- rhombohedral Mg$_{4}$Rh$_{3}$Ag [R$\bar{3}$m, rhombohedral]: r2SCAN NN Mg–Rh separation 2.62 angstrom, NN Mg–Ag separation 2.74 angstrom
- CrTiSnO6 [P42nm]: r²SCAN+U effective mass of electrons in the (001) plane 6.5 m_e, electron m* (∥ c) 11 m_e
- cubic NaAu$_{3}$Ge [Pa$\bar{3}$, cubic]: r2SCAN unscreened plasma frequency 0.91 eV, v$_{F}$,rms 2.71 ×10⁵ m/s, product of resistivity and mean free path 178 ×10⁻¹⁶ Ω m²
- tetragonal Sr$_{2}$InO$_{3}$F [P4/nmm, tetragonal]: HSE06 computed smallest valence-to-conduction band separation at the same k-point 4.52 eV, computed band-gap energy (incl. SOC) 3.57 eV